Simulation summary

DFT-r2SCAN predicts that barite-type lead(II) sulfate (on the r2SCAN+D4 structure) has an electronic contribution to the dielectric constant of 3.55.